DFT results

Q: What does PBEsol ΔSCF on r2SCAN+rVV10 geometries give for a C atom (in C6H19HfN3; bonded to 3 H and N; C-N 1.47 Å; one of 2 alike) of reacted Hf(NMe2)4 (split into C6H19HfN3 (with H from the slab, on Hf and O) and C2H7N (with H from the slab, with no bond to the surface)) on hydroxylated monoclinic HfO2(-111), with 2.3 terminal OH, 2.3 bridging OH and 2.3 H2O per nm² (coverage 0.76 per nm²) (remark: not checked against measurements; other products may be lower)?
A: The core-level shift of C 1s, referenced to C bonded to 3 H and N in isolated Hf(NMe2)4, mean of 8 such atoms is 0.30 eV.

Task: estimate the DFT (r2SCAN) result for cobalt substituting for palladium (Co_Pd) in Pd2Si (space group P-62m, no. 189) (most favorable crystallographically distinct site).
Answer: partial charge on cobalt from Bader analysis -0.23 e, μ(Co) 0 Bohr magnetons, Ω_rel -4.9 Å³, shortest cobalt-silicon distance 2.29 Å and shortest cobalt-palladium distance 2.78 Å

Task: estimate the LAK + defect scattering theory result for the rearranged defect that replaces one Pd with C in PdSi (space group Pnma, no. 62) (remark: not checked against measurements; less reliable, as a host atom has left its site).
Answer: orientationally averaged specific residual resistivity (dilute limit) 35.4 μΩ cm per at.%

Q: What does DFT-LDA give for ZrO2 (polar orthorhombic, No. 29) doped with Y and V on 9.38% and 9.38% of the cation sites respectively (unstressed, one Zr26Y3V3O64 SQS, uniform polarization inversion, SA-type oxygen displacement across the cation planes, Pbcm structure on the path) (remark: the same calculation in r2SCAN+rVV10 missed its lab check; the polar phase is strongly distorted; real films switch at far lower fields)?
A: The intrinsic coercive field from the maximum slope of the switching path, forward is 10.2 MV/cm and the E_c (intrinsic, max. path slope, backward) is 7.9 MV/cm.

Q: What does DFT (r2SCAN) give for a complex of phosphorus substituting for silicon and a silicon vacancy (P_Si–V_Si) in 4H-SiC (hk configuration on Si sites, total magnetic moment 2 μ_B for q = -1 and 1 μ_B for q = -2) (remark: such values missed their lab check)?
A: The luminescence band width at 0 K for capture of a hole by the defect with charge -2 is 0.36 eV.

Task: estimate the B3LYP-D4/C-PCM with no outer waters result for [Pb(H3SiO4)2(H2O)2](aq) (distorted seesaw, singlet, ligand bound by 2 O, protonated at O ×6; ligand, in any protonation state: silicate).
Answer: O-H bond distance (most positive H) 0.970 Å, zero-point energy correction 377.8 kJ/mol and Pb coordination number 4

Q: What does DFT (r2SCAN) give for AlTi (space group P4/mmm, no. 123) (L1₀ structure, [101] tensile loading, all other stress components relaxed) (remark: run without spin, though a magnetic state lies lower at the highest stress)?
A: The minimum acoustic wave modulus ρv_min² (12.5% strain in tension) is 11.7 GPa.

Task: estimate the DD-RSH-CAM result for bismuth substituting for yttrium (Bi_Y) in YAG (Al5Y3O12) (space group Ia-3d, no. 230) (remark: a further charge may be stable).
Answer: highest stable charge state 2 e and lowest stable charge state 0.00 e

Q: What does DFT (r2SCAN) give for diffusion of boron in bulk iridium (remark: this method missed its lab check)?
A: The relative energy of substitutional B, referenced to the most stable B state there is 0.61 eV and the ΔE(B_i) relative to the most stable B state there is 0.00 eV.

Q: What does harmonic transition-state theory on RPBE//rev-vdW-DF2 give for the reaction Ni(Me-amd)2* → Ni(CH3NC(CH3)NCH2)(Me-amd)* + H* on Ni(111) (Me-amd: N,N'-dimethylacetamidinate)?
A: The log₁₀(k_−1/s⁻¹), reverse step, per site with θ = 1 for each reacting adsorbate, T = 300 °C is 6.3 and the log10 of the reactive sticking coefficient at 300 °C is -19.5.

Q: What does DFT-LDA give for polar orthorhombic (Pca21) HfO2 with In on 6.25% of the cation sites and compensating vacancies on 1.56% of the O sites ((111) film at -2% biaxial strain, one quasi-random Hf30In2O63 cell, uniform polarization reversal with oxygen crossing the cation planes, through Pbcm) (remark: the same calculation in r2SCAN+rVV10 missed its lab check; real films switch at far lower fields)?
A: The intrinsic coercive field from the maximum slope of the switching path, forward is 22.5 MV/cm and the E_c (intrinsic, max. path slope, backward) is 20.2 MV/cm.

Q: What does rev-vdW-DF2 give for the Mo(110)/double-layer graphene coincidence interface containing Si (a single solute atom per 1.12 nm², 16:22 in-plane cell ratio, misoriented by 6.2°, graphene strained -0.1%/-2.6%) (remark: the same calculation in r2SCAN missed its lab check; an idealized interface, with no sites tried inside the graphene)?
A: The Rice-Wang strengthening energy η per solute atom (η < 0 for embrittlement, solute on the graphene side after separation) is 5.33 eV.

Task: estimate the PBE0-D3(BJ)/SMD//B3LYP-D4 result for the Si etch reaction in which HF(aq) and H3O⁺(aq) cleave the Si-Si bond of the model cluster SiHF2-SiH3 (associative reaction path, 1 M etchant as a preformed complex, 3 added explicit waters) (remark: this method missed its lab check; the change with temperature is unreliable).
Answer: log₁₀(k_TST/s⁻¹) per bond (80 °C, [preassociated etchant] = 1 M) -5.6

Task: estimate the LAK on r2SCAN geometries result for a Ga atom (with a share of the trapped electrons; neighbours O at 1.96, 2.00 and 2.15 Å; nearest metal In at 2.96 Å; 3.25 Å from the defect) at an O vacancy holding one H (charge -1; as H on metal; the missing O was bonded to 3 Ga; nearest metals Ga at 2.0 Å, Ga at 2.2 Å, Ga at 2.2 Å, Ga at 3.4 Å and In at 3.5 Å) in amorphous In-Ga oxide (In:Ga = 1:5) (remark: such values missed their lab check; a learned potential made the glass; it may ionize in a larger cell; metals trap two of the electrons, and in HSE06 such forms are almost never as stable as charge +1).
Answer: ⁷¹Ga quadrupolar coupling constant C_Q -26.9 MHz and η (EFG) 0.76

Task: estimate the HSE06 on r2SCAN+rVV10 geometries result for ZrO2 (polar orthorhombic, No. 29) doped with Ca and Mo on 6.25% and 6.25% of the cation sites respectively (stress-free, one SQS (Zr28Ca2Mo2O64), homogeneous switching, polar layers become spacers and spacers become polar) (remark: not checked against measurements).
Answer: polarization switching barrier 15.7 meV per formula unit

Q: What does DFT (r2SCAN) give for interstitial F next to interstitial O in zinc-blende SiGe (space group F-43m) (an ordered alloy, charge +1, Cs symmetry, atom: the defect's O, with 1 Si and 1 Ge as neighbours)?
A: The ω_E (stiffest axis, all other atoms clamped) is 844 cm⁻¹, the Einstein-oscillator wavenumber ν̃_E for one atom vibrating along its second-stiffest axis in an otherwise rigid lattice is 437 cm⁻¹ and the Einstein wavenumber along the softest principal axis (all other atoms fixed) is 196 cm⁻¹.